First-principles data

Compound & Symmetry & Functional & Mean atomic volume [Å³ per atom] \\
\hline
Ag$_3$La & Cmcm & r2SCAN & 22.6 \\